{"compound": "Mo2 Ni1 Ru1 Si2", "space_group": "F-43m", "method": "MACE-MPA-0 (machine-learned potential)", "modulus of rigidity (Hill average) [GPa]": 58.00, "aggregate Young's modulus Y (VRH) [GPa]": 158.8, "maximum phonon frequency at Γ (simulation cell) [1/cm]": 312.6, "ΔE relative to the R3m configuration [meV/atom]": -1.152, "Poisson's ratio (Hill)": 0.369, "longitudinal sound velocity vl (polycrystalline) [km s⁻¹]": 6.217}